formula  symmetry  system  theory  computed smallest direct gap [eV]
CsInI2  P-3m1  (10-10) surface, 4.5 Å film  DFT (PBE)  2.305
Ge2Si3  C2/m  -  HSE06@PBE  1.193